Simulation summary

compound, space group, system, theory, remark, result
Li2GeMoS6, "R-3, rhombohedral", -, PET-MAD-S 1.6 (machine-learned potential), -, B0 58 GPa
ordered Ge0.2Si0.8C, "R3m, rhombohedral", keeping the SnSi4C5 lattice, WC, -, calculated lowest direct bandgap 3.259 eV
Sr3HfTi2O9, "P4/mmm, tetragonal", +0.5% (100) biaxial strain, DFT (r2SCAN), -, V/N 12.7 Å³ per atom
GeSe, -, ultrathin sheet, WC, doubtful, electron effective mass 0.20 mₑ
ZnAl2S4, Fd-3m, "+1.6% uniaxial strain along [110], other dimensions held", DFT (PBE), -, directionally averaged hole effective mass (harmonic mean) 0.626 mₑ; elastic strain energy 2.054 meV per atom; applied uniaxial stress (σ > 0 for tension) 2.437 GPa
ZnCrSi, C2, -, SevenNet-l3i5 (machine-learned potential), -, V/N 13.2 Å³ per atom
Cs2Cu2Cl3Br3, "Cm, monoclinic", +1.6% uniaxial strain parallel to [010], DFT (PBEsol), -, longest Cl–neighbour distance in the first coordination sphere 2.514 angstrom
NaBiCl4, -, ultrathin sheet, DFT-LDA, -, CBM depth below vacuum 5.02 eV
SnPtS4, "C2/m, monoclinic", keeping the SnPtSe4 lattice, r2SCAN+rVV10, -, calculated energy gap 0.72 eV
Ge3Si7, R3m, "+3% biaxial strain in the (0001) plane, other dimensions held", DFT (PBE), -, mean distance to the closest neighbouring atom 2.421 angstrom; minimum first-shell coordination distance d_min of Si 2.382 angstrom; longest Si–neighbour distance in the first coordination sphere 2.465 angstrom
CoPtPdNi, "Pmmm, orthorhombic", -, EAM (force field), -, modulus of rigidity (Hill average) 59.47 GPa; isotropic Young's modulus in the Voigt–Reuss–Hill (VRH) scheme 163.0 GPa; Poisson's ratio from the Hill-averaged bulk and shear moduli 0.370; vL (polycrystal) 4.621 km/s; transverse wave speed cT in a polycrystalline solid 2.097 km/s; elastic-constant Debye temperature TD 300.4 K
Al2AsSb, P3m1, -, DFT (PBEsol), without LO-TO splitting, highest optical phonon frequency at Γ 354 1/cm
Li3Co2VO6, "C2/m, monoclinic", -2% uniaxial strain parallel to [010], DFT (PBEsol), -, magnetic moment per atom 0.17 Bohr magnetons per atom
AlScSi2O7, "C2, monoclinic", -, hybrid DFT (HSE06), -, calculated lowest direct bandgap 6.695 eV
NbW3S8, "P63/mmc, hexagonal", -, PBE+D3(BJ), -, DOS within ~0.4 eV of EF 0.250 states/eV per atom; energy difference ΔE with respect to the Pmm2 ordered configuration -4.583 meV per atom
ordered InCl0.5I0.5, "Amm2, orthorhombic", -, rVV10, without LO-TO splitting, highest optical phonon frequency at Γ 118 1/cm